{"compound": "Au1 La1 S1 Sr1 Te2(010) surface", "space_group": "Cmcm, orthorhombic", "system": "21.6-Å-thick slab", "method": "SevenNet-l3i5 (machine-learned potential)", "specific surface energy [J m⁻²]": 0.37}
{"compound": "Hf3 Se1", "space_group": "I-4, tetragonal", "method": "MACE-MPA-0 (machine-learned potential)", "single-crystal elastic constant C44 [GPa]": 50.20, "VRH Poisson's ratio": 0.335, "isotropic aggregate VP [km s⁻¹]": 4.128, "polycrystalline shear wave velocity [km s⁻¹]": 2.058, "elastic Debye temperature θD [K]": 252.4}
{"compound": "Hf1 N5 Ti4", "space_group": "I4/mmm, tetragonal", "method": "DFT (PBEsol)", "single-crystal elastic constant C33 [GPa]": 590.4, "single-crystal elastic constant C44 [GPa]": 157.3, "VRH Poisson's ratio": 0.233, "isotropic aggregate VP [km s⁻¹]": 8.509, "polycrystalline shear wave velocity [km s⁻¹]": 5.023, "elastic Debye temperature θD [K]": 774.2}
{"compound": "Ca3 Cu2 Sb4 Zn2", "space_group": "P-3m1, trigonal", "system": "neutral zinc-on-copper antisite, relative to the pure elements, supercell of 44 atoms", "method": "DFT (PBEsol)", "formation energy E_f [eV]": 0.49}
{"compound": "GeS2 (germanium disulfide)", "space_group": "Fdd2, orthorhombic", "system": "(010) surface plane, 15.0-Å-thick slab", "measured": "bulk GeS2 (amorphous): optical gap 3.07 eV (298 K, Tauc gap)", "method": "HISS", "calculated band gap Eg [eV]": 3.25}
{"compound": "Bi1 Ni1 Se1", "system": "film with its surfaces parallel to the (001) planes, t ≈ 9 Å, outermost Bi atoms replaced with As", "method": "BEEF-vdW", "work function [eV]": 4.92}
{"compound": "KGdPdO3", "space_group": "C2/m", "system": "(100) surface, 12.5 Å film", "method": "DFT (PBEsol)", "EA [eV]": 2.68}
{"compound": "Mo4 Si3 V1(101) surface", "space_group": "I4/mcm, tetragonal", "system": "4.3-Å-thick slab", "method": "DFT (r2SCAN)", "mean nearest-neighbour distance [angstrom]": 2.460, "slab thickness between the outermost nuclei [angstrom]": 2.789, "minimum interatomic distance [angstrom]": 2.355}
{"compound": "Ge1 Mn2 Ta1(110) surface", "space_group": "Fm-3m, cubic", "system": "6.2-Å-thick slab", "method": "r²SCAN+rVV10", "density of states within about 0.2 eV of the Fermi energy [states/eV per atom]": 0.493, "spin polarization near the Fermi level [%]": -7.80, "largest local spin magnetic moment μ_spin [μ_B]": 3.634}
{"compound": "davemaoite (calcium metasilicate)", "space_group": "Pm-3m, cubic", "system": "barium-for-calcium substitution, 1-in-8 replacement", "method": "rMS-RPBEl", "remark": "doubtful: it includes the strain energy of another functional's geometry", "energy of substitution [eV]": 1.87}
{"compound": "Ni1 S1 Te1", "system": "neutral nickel monovacancy in a sheet, relative to the pure elements, supercell of 36 atoms", "method": "DFT (PBEsol)", "formation energy E_f [eV]": 1.19}
{"compound": "La4 P2 Sb1 Se1", "space_group": "P2/m, monoclinic", "method": "DFT (r2SCAN)", "lattice parameter a [angstrom]": 7.562, "cell length b [angstrom]": 4.372, "c-axis length [angstrom]": 7.647}
{"compound": "La1 Sn6 V6", "space_group": "P6/mmm, hexagonal", "method": "DFT (r2SCAN)", "volume [A^3/atom]": 18.9}
{"compound": "Al3 V2(100) surface", "space_group": "P4/m, tetragonal", "system": "9.0-Å-thick slab", "method": "HISS", "remark": "doubtful: it includes the strain energy of another functional's geometry", "specific surface energy [J m⁻²]": 2.33}
{"compound": "C2 N3 V1 Zr4", "space_group": "Imm2, orthorhombic", "system": "neutral nitrogen monovacancy (site 1 of 3), 30 atoms per supercell", "method": "hybrid DFT (HSE06)", "density of states within about 0.4 eV of the Fermi energy [states/eV per atom]": 0.297}
{"compound": "InAl4P4Sb", "space_group": "R3m", "system": "neutral P vacancy (site 4 of 4), 40-atom cell", "method": "DFT (PBEsol)", "remark": "doubtful: the moment doesn't fit the electron count, so bands are partly filled on this k-mesh", "total spin magnetic moment of the cell [μ_B]": 0.555, "largest local spin magnetic moment μ_spin [μ_B]": 0.053}